DFT results

TaWMo2 [P2/m]
functional: optB86b-vdW
density of states within about 0.2 eV of the Fermi level: 0.413 states/eV per atom
mean Fermi velocity: 7.472 10⁵ m/s

HfTiC [R3m]
functional: rev-vdW-DF2
density of states within about 0.2 eV of the Fermi level: 0.601 states/eV per atom
mean Fermi velocity: 3.161 10⁵ m/s

Mg3S2 [R32]
functional: DFT (PBE)
density of states within about 0.2 eV of the Fermi level: 0.410 states/eV per atom

PtCuAl2 [P3m1]
functional: DFT (PBEsol)
density of states within about 0.2 eV of the Fermi level: 0.350 states/eV per atom
shear modulus (Hill average): 43.43 GPa
Young's modulus (Hill average): 117.9 GPa
elastic constant C11: 182.8 GPa
elastic constant C12: 108.6 GPa
elastic constant C13: 100.0 GPa